{"formula": "Li2O2Ti", "sg": "P63/mmc", "xc": "r2SCAN", "crystallographic density D_x [g/cc]": 3.72, "decomposition energy ΔE_d (compound minus competing phases) [meV atom⁻¹]": 107, "cohesive energy [eV atom⁻¹]": 4.94}
{"formula": "Ni3O8Zn2", "sg": "P4332", "xc": "r2SCAN+U", "crystallographic density D_x [g/cc]": 5.56, "decomposition energy ΔE_d (compound minus competing phases) [meV atom⁻¹]": 135}
{"formula": "HfTaC2", "sg": "P4/mmm", "xc": "r2SCAN", "crystallographic density D_x [g/cc]": 13.59, "decomposition energy ΔE_d (compound minus competing phases) [meV atom⁻¹]": 27, "cohesive energy [eV atom⁻¹]": 8.29, "electronic DOS g(E_F) [per eV per atom]": 0.26, "measured": "Ta0.5Hf0.5C (alloy, rock salt, Fm-3m): density 13.6 g/cm³ (X-ray diffraction)"}
{"formula": "Be2C2Ti", "sg": "P-3m1", "xc": "r2SCAN", "crystallographic density D_x [g/cc]": 3.67, "decomposition energy ΔE_d (compound minus competing phases) [meV atom⁻¹]": 16, "cohesive energy [eV atom⁻¹]": 6.05, "electronic DOS g(E_F) [per eV per atom]": 0.08}